wurtzite GaN containing 8.33 at.% lutetium relative to total cations, (0001) film, ε_xx = ε_yy = +1%, single SQS cell (Ga44Lu4N48) / LDA (remark: not checked against measurements) / thickness-extensional coupling factor squared, k_t² 4.4 %